First-principles data

crystal, space group, system, theory, remark, substitutional energy [eV]
MoS2Se2W, P3m1, "As_Se (next to 3 Mo), 1 in 8", HSE06+D3(BJ), doubtful: it includes the strain energy of another functional's geometry, 1.7
Ba2Mg3Si4 (barium magnesium silicide), P-1, "Zr_Ba (14-fold site), 1 in 8", HSE06 hybrid DFT, -, 2.3
orthorhombic CuO2Sr, -, "W_Cu, 1 in 8", mBEEF, doubtful: it includes the strain energy of another functional's geometry, -0.7
Sc2CuSi3 (scandium copper silicide), Fmmm, "Ti_Sc (next to 2 Cu and 10 Si), 1 in 12", PET-OMAD-S (machine-learned potential), -, 0.9
Ga2Al3P3Sb2, Cm, "Mg substituting for Ga (site 1 of 2), 1 in 6", DFT-LDA, doubtful: it includes the strain energy of another functional's geometry, 0.1
niobium(II) sulfide (NbS), P-3m1, "Pb_Nb, 1 in 18", PET-MAD-S 1.6 (machine-learned potential), -, 3.1
Na2O7TeU, Ama2, "Pb_Na (8-fold site), 1 in 8", DFT (PBEsol), -, 1.7
Cu4O3 (copper oxide), I41/amd, "Cd_Cu (4-fold site), 1 in 16", DFT (PBEsol), doubtful, -0.5